Calculated properties

Compound & Space group & Case & Functional & Computed band gap Eg [eV] \\
\hline
GdLuO3 & P-3m1, No. 164 & 2/2 superlattice & WC & 3.17 \\
scandium sesquiselenide & - & isolated sheet, bilayer, parallel stacking, Se above subsurface Se & LDA & 1.27 \\
ordered KBr0.5Cl0.5 & P4/mmm, No. 123 & 3/3 superlattice & GW (G₀W₀@HSE06) & 7.60 \\
AlCoRuTa & F-43m, No. 216 & - & HSE06 & 0.00 \\